Computed values

Calculations on Ge substituting for S in SnS2 (I41/amd) (1 in 16) with vdW-DF-cx (remark: doubtful: it includes the strain energy of another functional's geometry) yield an energy of substitution of 2.64 eV.